Computed values

amorphous InGaZnO4 generated with a cooling rate of 3 K/ps, Ga atom (bonded to 4 O; 3.80 Å from the defect) at an O vacancy holding one H (charge +1; as H on metal; the missing O was bonded to 3 In; nearest metals In at 2.1 Å, In at 2.1 Å, In at 2.2 Å, Zn at 2.9 Å and Ga at 3.4 Å)
functional: LAK on r2SCAN geometries
remark: such values missed their lab check; a learned potential made the glass
⁷¹Ga NMR quadrupolar coupling parameter C_Q: -19.7 MHz